DFT results

According to a calculation of effective masses (r2SCAN on HSE06's structure, without spin-orbit coupling), Cd3B4O9 (space group Cmm2) has an energy separation between the highest and second-highest valence bands at the VBM k-point of 0.07 eV.
At the a calculation of effective masses (r2SCAN on HSE06's structure, without spin-orbit coupling) level, ZnSiN₂ (space group P3m1) shows an energy separation between the highest and second-highest valence bands at the VBM k-point of 0.29 eV.
At the a calculation of effective masses (r2SCAN on HSE06's structure, without spin-orbit coupling) level, BeMg₃S₄ (space group I4̄2m) shows an energy separation between the highest and second-highest valence bands at the VBM k-point of 0.00 eV.
At the a calculation of effective masses (r2SCAN on HSE06's structure, without spin-orbit coupling) level, ZnThN2 (space group P3m1) shows an energy separation between the highest and second-highest valence bands at the VBM k-point of 0.79 eV.
At the r²SCAN level, MgLi₅NaTe₄ (space group C2/c) shows an energy separation between the highest and second-highest valence bands at the VBM k-point of 0.00 eV.